Calculated properties

r2SCAN run on amorphous InGaZnO4 (cooled at 270 K/ps), O atom (bonded to 1 Ga and 2 Zn; 3.53 Å from the defect) at an O vacancy holding one H (charge -1; as H on metal; the missing O was bonded to 1 In, 1 Ga and 2 Zn; nearest metals Ga at 1.9 Å, In at 2.2 Å, Zn at 2.2 Å, Zn at 2.7 Å and Zn at 3.6 Å) (remark: such values missed their lab check; a learned potential made the glass; it may ionize in a larger cell; metals trap two of the electrons, and in HSE06 such forms are almost never as stable as charge +1) finished: quadrupole coupling C_Q of ¹⁷O = 4.99 MHz, field-gradient asymmetry η = 0.74